Compound; Space group; Functional; Remark; Average electron effective mass [m_0]
Zn2CdHgTeSe3; Cm; GGA-PBEsol; doubtful: the gap is so narrow that the bands may be inverted; 0.04
BeZn4S5; I-4m2; GGA-PBEsol; -; 0.21
Be6NiO8; Fm-3m; SCAN; -; 0.87
Na4C4P3N; Fmm2; optB88-vdW; -; 1.08